Computed values

When a dilute O solute in HfNb₃C₄ (Pm3̄m) is calculated with LDA, the ΔH_sol(O on C site) is -3.78 eV, the ΔH_sol(O on C site) at saturation is 0.97 eV and the change in supercell volume on replacing one carbon atom with oxygen is 0.5 Å³.
We ran r2SCAN on a dilute O solute in Ta₃C (R3̄m) and found that its ΔH_sol(O on C site) is -3.74 eV, its ΔH_sol(O on C site) at saturation is 0.63 eV and its change in supercell volume on replacing one carbon atom with oxygen is -0.8 Å³.
When a dilute O solute in Ti₂V₃C₄ (C2/m) is calculated with r2SCAN, the ΔH_sol(O on C site) is -3.99 eV, the ΔH_sol(O on C site) at saturation is 1.29 eV and the change in supercell volume on replacing one carbon atom with oxygen is -0.3 Å³.
We ran r2SCAN on a dilute O solute in TaV₂C (Cmcm) and found that its ΔH_sol(O on C site) is -2.74 eV, its ΔH_sol(O on C site) at saturation is 1.72 eV and its change in supercell volume on replacing one carbon atom with oxygen is 0.6 Å³.
We ran r2SCAN on a dilute O solute in Ti₂V₂C₃ (C2/m) and found that its ΔH_sol(O on C site) is -4.62 eV, its ΔH_sol(O on C site) at saturation is 0.67 eV and its change in supercell volume on replacing one carbon atom with oxygen is -1.4 Å³.
When a dilute O solute in Ti7TaC8 (Fm-3m) is calculated with r2SCAN, the ΔH_sol(O on C site) is -5.36 eV, the ΔH_sol(O on C site) at saturation is -0.07 eV and the change in supercell volume on replacing one carbon atom with oxygen is -0.4 Å³.
When a dilute O solute in Ta₂VC₂ (R3̄m) is calculated with r2SCAN, the ΔH_sol(O on C site) is -2.83 eV, the ΔH_sol(O on C site) at saturation is 1.32 eV and the change in supercell volume on replacing one carbon atom with oxygen is 0.4 Å³.
We ran r2SCAN on a dilute O solute in Zr4AlC2 (Cmcm) and found that its ΔH_sol(O on C site) is -5.92 eV, its ΔH_sol(O on C site) at saturation is -0.13 eV and its change in supercell volume on replacing one carbon atom with oxygen is -3.2 Å³.
We ran r2SCAN on a dilute O solute in Zr₄AlC₃ (P6₃/mmc) and found that its ΔH_sol(O on C site) is -5.34 eV, its ΔH_sol(O on C site) at saturation is 0.45 eV and its change in supercell volume on replacing one carbon atom with oxygen is -3.1 Å³.
When a dilute O solute in TiTaC₂ (R3̄m) is calculated with r2SCAN, the ΔH_sol(O on C site) is -4.02 eV, the ΔH_sol(O on C site) at saturation is 0.47 eV and the change in supercell volume on replacing one carbon atom with oxygen is 0.4 Å³.